Calculations on Y$_4$CPb$_2$ (space group I4/mmm) with SevenNet-l3i5 (machine-learned potential) yield a formation energy of -0.59 eV atom⁻¹.

With PBEsol, we obtain for Mn$_3$Fe$_2$Pd (space group P3m1) (remark: not the ground state; doubtful) a C13 of 93.74 GPa, a C33 of 433.6 GPa, a C44 of 104.7 GPa, a highest spin moment of any atom of 1.415 μ_B, a polycrystalline Poisson's ratio ν (Hill average) of 0.251 and an isotropic aggregate V$_P$ of 6.414 km/s.

Calculations on ZrHf$_2$SiC$_4$ (space group R3m) with r2SCAN yield an electronic density of states near the Fermi level (within about 0.2 eV) of 0.127 states/eV per atom.

With r2SCAN, we obtain for La$_2$Ni$_4$GeSb$_3$ (space group P$\bar{4}$m2) (remark: doubtful) an electronic density of states near the Fermi level (within about 0.2 eV) of 0.469 states/eV per atom.

With LDA, we obtain for Pt$_4$PdNi$_5$ (space group P4/mmm) a bulk modulus of 253 GPa.

Calculations on C$_2$F$_6$Se (space group P2$_1$/m) with HSE06+D3(BJ) yield a theoretical energy band gap of 4.07 eV.

Calculations on MgAgAlSe3 (space group Cm) with MS0 yield a theoretical minimum direct band gap of 1.475 eV.

Calculations on BaAu (space group Pm$\bar{3}$m) with HSE06 (remark: doubtful: it includes the strain energy of another functional's geometry) yield an energy relative to the Pnma phase of 34.33 meV atom⁻¹.

Calculations on TiNbV2Pd12 (space group I4/mmm) with r2SCAN yield an electronic density of states near the Fermi level (within about 0.4 eV) of 0.474 states/eV per atom and a highest spin moment of any atom of 1.890 μ_B.

With r2SCAN, we obtain for ordered Ta$_{0.75}$Nb$_{0.25}$N (space group Imm2) (+1% biaxial strain in the (010) plane, other dimensions held) an average distance from each atom to its closest neighbor of 2.237 Å, a shortest Nb–neighbor distance in the first coordination shell of 2.250 Å and a maximum first-shell bond length around niobium of 2.257 Å.

With r2SCAN, we obtain for Ti$_2$Ru (space group P$\bar{3}$m1) an electronic density of states near the Fermi level (within about 0.2 eV) of 0.616 states/eV per atom, a DOS spin polarization near E$_F$ of 6.11 %, a Voigt–Reuss–Hill shear modulus of 75.26 GPa, an isotropic Young's modulus in the Voigt–Reuss–Hill (VRH) scheme of 197.4 GPa, a C11 of 271.2 GPa and a C12 of 126.5 GPa.

With PET-OMAD-S (machine-learned potential), we obtain for ordered Mg$_{0.25}$Cd$_{0.25}$Hg$_{0.5}$Te (space group Pmm2) a formation energy of -0.36 eV atom⁻¹.